Calculated properties

crystal	case	functional	remark	result
gas-phase dissociation SeMeBr⁺ → SeMe + Br⁺	-	ωB97M-V//ωB97X-D3(BJ)	not checked against measurements	dissociation energy at 0 K 5.16 eV
gas-phase reaction BiH2(NiPr2) → BiH2 + NiPr2	-	CCSD(T)//PBE0-D3(BJ)	not checked against measurements	bond dissociation enthalpy at 298 K 159.9 kJ/mol
Mo/1H-MoTe2 free-standing monolayer with one Te2 double vacancy, both Te atoms of a column removed (one Mo atom)	initial adsorption site, periodic layer of 61 atoms per supercell	r²SCAN+rVV10	-	highest filled level relative to the vacuum (on the atom's side) -4.74 eV; lowest empty level relative to the vacuum (on the atom's side) -4.09 eV
O-covered Al(111) at a coverage of 14.5 O atoms/nm², starting from the clean surface	periodic surface cell, 0.83 nm² in area	RPBE//r²SCAN+rVV10	r2SCAN+rVV10 missed its lab check on level shifts	work function 4.72 eV; change in work function from the unmodified surface 0.70 eV
reaction Ru(CH2CHCH2)2(cod)* + O* → Ru(cyclo[CCH2CH2CHCHCH2CH2CH])(CH2CHCH2)2* + OH* on Ru(0001)	cod: 1,5-cyclooctadiene	harmonic transition-state theory on rev-vdW-DF2	this method missed its lab check on barriers	log10 of the forward rate constant in s⁻¹ (200 °C, per site at unit coverages) -0.5; log10 of the forward rate constant in s⁻¹ (300 °C, per site at unit coverages) 1.9; log10 of the forward rate constant in s⁻¹ (400 °C, per site at unit coverages) 3.5; log10 of the backward rate constant in s⁻¹ (300 °C, per site at unit coverages) -14.8
0.5 ML O(3-fold hollow)/Mo(110)-(2×1)	Cl atom (bonded to 3 Mo of the surface) of reacted HCl (split into Cl (on Mo) and H (on Mo)), adsorption density 0.89 nm⁻²	RPBE ΔSCF on r²SCAN+rVV10 geometries	other products may be lower	core-level Cl 2p3/2 binding energy (from the Fermi level, calibrated to one measured line) 198.93 eV
a free-standing (211) film of 5 cation layers cut from antipolar orthorhombic (Pbca) HfO2	indexed on a 10.0 × 5.2 × 5.0 Å cell, with 8 H2O taken up on each face per 89 Å² cell	PBEsol on r²SCAN+rVV10 geometries	the same calculation in r2SCAN+rVV10 missed its lab check	surface energy (mean of both faces, relative to the crystal and free H2O at 0 K) -0.38 J/m2; energy change from the bare film (per H2O taken up, negative if favorable) -1.173 eV
the gas-phase dissociative ionization e⁻ + B2Br4 → BBr2BBr + Br⁺ + 2 e⁻	parent molecule: diboron tetrabromide	B2GP-PLYP-D3(BJ)//ωB97X-D3(BJ)	not checked against measurements	thermochemical threshold energy at 0 K 15.56 eV
H2O adsorbed on Si(110), with one H on each top Si atom	coverage 0.80 per nm², intact	r²SCAN+rVV10	not checked against measurements	adsorption energy (negative if bound) -0.14 eV
single Nb atom on suspended single-layer 1T-ZrS2 with one V_S in the top face	at the transition state for crossing the sheet	r²SCAN+rVV10	-	deformation energy of the sheet 4.15 eV
amorphous Ga-Zn-O with Ga:Zn = 1:1	Zn atom (bonded to 4 O; 3.08 Å from the defect) at an O vacancy (charge +2; the missing O was bonded to 2 Ga and 1 Zn; nearest metals Ga at 1.9 Å, Ga at 2.0 Å, Zn at 2.2 Å, Zn at 3.1 Å and Ga at 3.2 Å)	LAK on r²SCAN geometries	such values missed their lab check; a learned potential made the glass; the sign means little, as η is near 1	quadrupole coupling C_Q of ⁶⁷Zn -24.4 MHz
second activated complex formed as F⁻ breaks the Si–Sn bond of SiF3-SnH3 (a cluster mimicking SiGeSn) in aqueous solution	3 further explicit waters, etchant at 1 mol/L, associative path; at this point: Si-O forms	B3LYP-D4/C-PCM	-	Si-Sn distance (bond to the leaving group) 2.597 Å; magnitude of the imaginary frequency 68 cm-1; Si-O distance (forming bond) 2.783 Å; angle between the forming bond and the bond to the leaving group 79 degrees